First-principles data

[r2SCAN+rVV10] amorphous HfO2 with 6.7 OH per nm², inhibitor layer of butylphosphonic acid (bound by BuPO3H2 + OH* → PC4H10O3* + H2O), 1.19 nm² cell, 0.8 molecules per nm² (remark: one patch of a glass that a learned potential made; sensitive to the site; some protons have moved): highest occupied level of the slab (relative to vacuum) = -5.68 eV, lowest unoccupied level of the slab (relative to vacuum) = -1.39 eV
[transition-state theory on rev-vdW-DF2//r2SCAN+rVV10] hydroxylated m-ZrO2(-111) with 4.5 × 10¹⁴ bridging OH/cm², reaction SiMe2(NMe2)2 → SiMe2(NMe2)* + NMe2* (SiMe2(NMe2)2 = bis(dimethylamino)dimethylsilane), 1.33 nm² slab cell, gas phase at 10 Pa (remark: this method missed its lab check on sticking probabilities; a lower path may exist; includes a rearrangement of the surface; with estimated vibrations): log10 of the rate constant of the reaction from the adsorbed state in s⁻¹ (250 °C) = -2.5
[transition-state theory on rev-vdW-DF2//r2SCAN+rVV10 (no better than guessing on published processes)] disordered RuO2 layer on Ru(0001), with 3.8 OH per nm² (a model of ruthenium's native oxide) versus amorphous SiO2 with 4.1 OH per nm², initial uptake of HfCl4 after the inhibitor (dimethylamino)trimethylsilane (100 Pa; a full layer wherever it stays), precursor at 10 Pa (remark: this method missed its lab check on sticking probabilities; first steps on ideal surfaces, not a film's selectivity; one patch of a glass that a learned potential made; the slab has a lower form; this approach missed its lab check on selectivity; uptake on SiO2 may be too high; uptake on oxidised Ru is rough): log10 of the uptake rate on oxidised Ru over that on SiO2 (150 °C) = 1.2, log10 of the uptake rate on oxidised Ru over that on SiO2 (250 °C) = 0.9
[RPBE//rev-vdW-DF2] conversion of surface-bound WO2Cl2 and AlH3 into surface-bound AlH3Cl and WO2Cl on W(110) (remark: this method puts whole depositions too far uphill; a pose with a barely broken bond is lower): reaction energy (each species adsorbed separately) = -1.04 eV
[transition-state theory on HSE06-D3(BJ)//r2SCAN+rVV10] amorphous Si3N4 with 4.3 NH2 and 4.3 NH per 100 Å² of surface, reaction Ru(tmm)(CO)3 → Ru(tmm)(CO)2* + CO (Ru(tmm)(CO)3 = tricarbonyl(trimethylenemethane)ruthenium) at a full inhibitor layer of butyltrihydroxysilane (bound by Si(nBu)(OH)3 + NH2* → SiC4H11O3* + NH3; 3.4 per nm²), 1.16 nm² slab cell, gas phase at 10 Pa (remark: not checked against measurements; from a constrained structure, not a true saddle; its edge-sharing tetrahedra may be unusually reactive; one patch of a glass that a learned potential made; the slab has a lower form; with estimated vibrations): log10 of the rate constant of the reaction from the adsorbed state in s⁻¹ (250 °C) = -29.8
[r2SCAN+rVV10] lone platinum atom on a free-standing one-layer 1T-PtSe2 membrane with one missing Se atom in the top face, at the top of the penetration barrier: height above the sheet's mid-plane = -0.20 Å, Bader charge of Pt = -0.01 e, Hirshfeld moment of Pt = 0.00 μB, net spin moment = 0 μB, shortest Pt-Pt distance = 2.49 Å, shortest Pt-Se distance = 2.50 Å
[ωB97M-V//ωB97X-D3(BJ)] gas-phase dissociative electron attachment e⁻ + GaBr3(py) → GaBr2(py)⁻ (as loosely held pieces) + Br, py: pyridine (remark: not checked against measurements): thermochemical threshold energy at 0 K = 1.22 eV
[r2SCAN+rVV10] TiN(100) (clean surface), MoCl5 adsorbed on a full inhibitor layer of acetylacetone (enol) (bound by Hacac → C5H7O2* + ½ H2; 3.4 per nm²), 1.78 nm² of surface per supercell (remark: the adsorbed precursor is ionized, so this holds only at about one per cell): shortest distance from the molecule's Cl to an inhibitor's H = 2.60 Å, height of the precursor's Mo above the undisturbed layer's top heavy atom = 3.1 Å, net Bader charge of the adsorbed molecule = -0.91 e
[transition-state theory on RPBE//r2SCAN+rVV10] (100) surface of HfF4 with one extra HfF4 unit, ligand transfer F* + AlCl(CH3)2 → Cl* + AlF(CH3)2, which hands Cl to the added Hf atom (originally bonded to 6 F), periodic surface cell, 1.52 nm² in area (remark: r2SCAN+rVV10 missed its lab check on barriers; a barrierless path may exist; a higher saddle may lie on the way; a lower path may exist; the products lie above the transition state): log10 of the rate constant of crossing the barrier in s⁻¹ (from the adsorbed state, 150 °C) = 6.7, log10 of the rate constant of crossing the barrier in s⁻¹ (from the adsorbed state, 250 °C) = 7.8, log10 of the rate constant of crossing the barrier in s⁻¹ (from the adsorbed state, 350 °C) = 8.6
[PBEsol ΔSCF on r2SCAN+rVV10 geometries] α-cristobalite SiO2(101) with 4.9 single silanols per nm², C atom (bonded to 3 H and C; one of 2 alike) of intact adsorbed Mg(EtCp)2, coverage 0.61 per nm² (remark: its lab check passed, but had no case like this): core-level C 1s binding energy (from the vacuum level of the adsorbate-free surface, calibrated to one measured line) = 289.50 eV
[r2SCAN with a full core hole] amorphous-phase InGaZnO4, O atom (neighbours Ga at 2.07 Å (which has 5 O), In at 2.09 Å (5 O), In at 2.13 Å (6 O), Zn at 2.27 Å (5 O)), sample from quench run 7, no defects, structurally rearranged to lower energy, line broadening of 1 eV, absolute energy scale set by the measured peak of ZnO (remark: such values missed their lab check; a learned potential made the glass): onset of the O K-edge absorption (where the cross-section reaches 0.25 Mb) = 531.25 eV, centroid of the O K-edge absorption (over 528 to 548 eV) = 538.30 eV, peak energy of the O K-edge absorption (1st of 2 peaks) = 533.0 eV, peak energy of the O K-edge absorption (2nd of 2 peaks) = 538.9 eV
[rev-vdW-DF2] CH2CO adsorbed on the Ir(211) surface (remark: this method missed its lab check): adsorption energy (negative if bound) = -2.22 eV, formation energy (against CH4(g), H2O(g) and H2(g)) = 1.65 eV
[r2SCAN+rVV10] Si0.75Ge0.25(001)/SiO2 interface with Si0.75Ge0.25 pseudomorphically strained to Si, Si dangling bond (backed by two Si and one Ge, a centre of the Pb family) near the interface, 0.9 Å into the Si0.75Ge0.25 from interface 1, total charge 0, reaction: Si-H + HCl → Si-Cl + H2 (remark: one path at one site in one model; not checked against measurements): forward barrier = 0.86 eV, reverse barrier = 1.72 eV, reaction energy (final less initial state) = -0.86 eV
[LAK on r2SCAN geometries] amorphous 3:2:1 indium-gallium-zinc oxide, O atom (neighbours In at 2.06 Å (which has 6 O), In at 2.07 Å (4 O), In at 2.21 Å (6 O); 3.05 Å from the defect) at an O vacancy holding one H (charge 0; as H on metal; the missing O was bonded to 2 In, 1 Ga and 1 Zn; nearest metals Ga at 1.9 Å, In at 2.4 Å, Zn at 2.5 Å, In at 2.6 Å and In at 3.6 Å) (remark: a learned potential made the glass; it may ionize in a larger cell; this form is never the stable one in HSE06): net s spin on the atom (in its PAW sphere) = 0.005 electrons, net p spin on the atom (in its PAW sphere) = 0.078 electrons
[DD-r2SCAN] diamond cubic Si [Fd-3m], interstitial Au, net spin 1 μB at charge 0 and 0 μB at charge -1, in a metastable form at charge 0 (remark: one charge is never the lowest (negative U)): mass-weighted displacement ΔQ between the charge states (0/-1) = 24.22 amu^½ Å, largest displacement of an atom between the charge states (0/-1) = 1.62 Å
[r2SCAN+rVV10//rev-vdW-DF2] Cl/MoSi2(10-11) (atomic adlayer, Si-terminated hexagonal-phase substrate), slab area 1.07 × 10⁻¹⁴ cm² per cell (remark: not checked against measurements): mean formation energy per adsorbate (0.9 per nm², against Cl2(g)) = -2.42 eV, mean formation energy per adsorbate (3.7 per nm², against Cl2(g)) = -2.21 eV